Cu4ZnCdO8 in F-43m was studied in optB88-vdW, where its theoretical band gap equals 0.00 eV.
ordered TlBr0.8I0.2 in #12 (-1.5% equibiaxial strain in (001)) was studied in evGW0@PBEsol, where its theoretical band gap equals 3.01 eV.
Within HSE06, a sheet of PuBr3 (remark: doubtful) is found to have a theoretical band gap of 2.68 eV.
potassium sodium niobate in #8 was studied in revPBE0, where its theoretical band gap equals 3.98 eV.